Within DFT-r2SCAN, Au replacing Zn (Au_Zn) in F6PbZn (R-3, #148) (substitution level 1/4) is found to have an a of 5.190 Å, a length of lattice vector c of 14.66 Å, a doped-site bond distance d_avg, averaged over the 6 nearest neighbours of 2.204 Å and a ΔV/V (per-atom volumes) of 3.088 %.
Within rev-vdW-DF2, LaBiO2Br2 (P4mm) is found to have a median photon energy of the optical transitions of 5.787 eV.
Within r2SCAN+rVV10, Ti substituting for Hf in MgHfPd2 (Fm-3m) (1 in 8) is found to have an energy of substitution of 0.4 eV.
Within HISS, SnZnSe2 (Pmmn) is found to have a theoretical widest band gap in the vicinity of the Fermi level of 0.710 eV and a theoretical E_LUMO − E_HOMO of 0.710 eV.